Computed values

Crystal, Space group, Case, Theory, Remark, Result
Co diffusion along the Σ5(310)[001] STGB in fcc Cu, -, -, PBEsol, the same calculation in r2SCAN missed its lab check, energy of the substitutional Co above the most stable state of Co there 0.00 eV; energy of the pair of substitutional Co and a vacancy on Cu sites above the most stable state of Co there 0.74 eV; energy of the Co interstitial or interstitialcy above the most stable state of Co there 0.31 eV
polar orthorhombic (Pca21) Hf0.75Zr0.25O2 with Ga on 12.5% of the cation sites and compensating vacancies on 3.12% of the O sites, -, "zero stress, one Hf21Zr7Ga4O62 special quasirandom structure (SQS)", r2SCAN, not checked against measurements; the polar phase is strongly distorted, Hill bulk modulus 184 GPa; Hill shear modulus 84 GPa
Ru2Al3, "I4/mmm, no. 139", "Na diffusion by exchange with a vacancy, occupying the Ru lattice site, associated with a missing Ru atom", PBEsol on r2SCAN geometries, the same calculation in r2SCAN missed its lab check; an upper bound, activation energy of diffusion at a fixed vacancy concentration 2.63 eV
rutile GeO2, -, "Hg_Ge defect, charge -1, spin 1/2, about D2h symmetry, nucleus: Ge with 6 O at 1.83 to 1.94 Å, 2.93 Å from the atom with the most spin, mean of 2 alike", PBEsol on HSE06 geometries, the isotropic part lacks core polarization, isotropic ⁷³Ge hyperfine coupling a 6.68 MHz; axial ⁷³Ge hyperfine coupling b (A∥ = a + 2b) -0.25 MHz
Ni, "Fm-3m, no. 225", "Br_i defect, ferromagnetic, preferred site, Br reference: Br2(g)", r2SCAN on rescaled RPBE geometries, "not checked against measurements; the small cell strains the interstitial, raising its energy; this functional tends to overestimate metals' moments", solution energy (without zero-point energy) 6.87 eV; solution energy (with zero-point energy from RPBE) 6.91 eV
non-polar orthorhombic (Pbcn) Hf0.5Zr0.5O2 with S on 6.25% of the anion sites, -, "zero stress, one Hf16Zr16O60S4 special quasirandom structure (SQS)", r2SCAN+rVV10, not checked against measurements, shortest edge of the pseudocubic cell 5.053 Å; middle edge of the pseudocubic cell 5.235 Å; longest edge of the pseudocubic cell 5.686 Å
gaseous MgCp2, -, name: bis(cyclopentadienyl)magnesium, binary-encounter-Bethe (BEB) theory on G0W0 levels//ωB97X-D3(BJ), not checked against measurements, electron energy at the peak of the ionization cross section 68 eV
"In/Lu co-doped zinc-blende AlN (8.33% In and 8.33% Lu, as fractions of cation sites)", -, "zero stress, one Al40In4Lu4N48 special quasirandom structure (SQS)", r2SCAN+rVV10, -, effective coordination number of Al 4.0; mean bond length of Al 1.903 Å; effective coordination number of Lu 4.0; mean bond length of Lu 2.136 Å; effective coordination number of In 4.0; mean bond length of In 2.127 Å
[WCl(OH)3(H2O)2] in water, -, "distorted octahedral, triplet", ωB97M-V/SMD//B3LYP-D4 with no outer waters, -, Wiberg bond order from W to Cl 0.63; lowest Wiberg bond order from W to hydroxide 0.73; highest Wiberg bond order from W to hydroxide 0.85; lowest Wiberg bond order from W to water 0.25; highest Wiberg bond order from W to water 0.31
gas-phase dissociative ionization e⁻ + ZnMe(OAc) → ZnMe + OAc⁺ (rearranged) + 2 e⁻, -, -, CCSD(T)//ωB97X-D3(BJ), not checked against measurements, thermochemical threshold energy at 0 K 12.45 eV
amorphous In-Ga-Zn oxide (In:Ga:Zn = 2:1:2), -, "O atom (bonded to 1 In, 2 Ga and 1 Zn; 3.52 Å from the defect) at interstitial H (charge +1; as a hydroxyl; nearest metals Ga at 2.4 Å, Zn at 2.4 Å, Ga at 2.9 Å, Zn at 3.0 Å and In at 3.3 Å)", LAK on r2SCAN geometries, "such values missed their lab check; a learned potential made the glass; the sign means little, as η is near 1", quadrupole coupling C_Q of ¹⁷O -1.79 MHz
OH-terminated α-cristobalite SiO2(101) with 4.9 single Si-OH groups per nm², -, "band of the Si-O stretch of OH bonded to Si (mixed with the bend of OH bonded to Si; motion of the slab's own bonds; 5 modes per cell) at the reacting site before the step O-SiMe3* + ZrCl4 → O-ZrCl3* + SiMe3Cl (earlier: SiMe3(NMe2) binds at O-H and loses NMe2 as HNMe2), supercell cross-section 1.6 nm²", r2SCAN+rVV10, -, mean length of the stretching bonds 1.629 Å; Cartesian force constant between the bond's two atoms (along the bond) 26.4 eV/Å²; share of the named motion in the band 52 %
"monolayer MgCl2 on monolayer GaS (parallel, AbbA BcA stacking)", -, "site letters run upward, cations lowercase and anions uppercase, layers constrained to equal in-plane lattice constants", HSE06 on r2SCAN+rVV10 geometries, not checked against measurements, calculated band gap 3.21 eV
amorphous In-Ga-Zn oxide (In:Ga:Zn = 1:4:1), -, "12 O atoms (those within 4 Å of the defect) at interstitial H (charge -1; as H on metal; nearest metals Ga at 1.7 Å, Zn at 1.9 Å, Zn at 2.6 Å, Ga at 3.1 Å and Ga at 3.3 Å)", r2SCAN, "not checked against measurements; a learned potential made the glass; usually not the lowest form at this charge; without the cell's charged background, about 0.2 eV higher per unit of positive charge", mean initial-state O 1s binding-energy shift (relative to the same atoms without the defect) -0.08 eV
pristine (10-10) face of GaN, -, "ordered monolayer of the carboxylic acid C11H5F17O2 (R-COOH → RCOO* + H*, R = 1H,1H,2H,2H-perfluorodecyl, H* on a surface anion)", rev-vdW-DF2, "not checked against measurements; a small difference, which magnifies errors", "reaction energy per added molecule (on going from 2.03 to 2.43 per nm², negative if favourable) -4.2 eV; reaction energy per added molecule (on going from 2.43 to 3.04 per nm², negative if favourable) -4.6 eV"
dissociation of adsorbed SiH2I2 into adsorbed SiHI2 and H on the Si-terminated C54-TiSi2(111) surface precovered with 3.7 N(CH3)2/nm², -, cell cross-section 1.36 nm^2, RPBE//rev-vdW-DF2, "it may split as it lands; the reactant is unbound in this method, so this means little", activation barrier from the adsorbed reactant 1.41 eV